Compound & Space group & Functional & Atomic volume [Å^3/atom] \\
\hline
AgPS & No. 62 & r2SCAN+U & 20.8 \\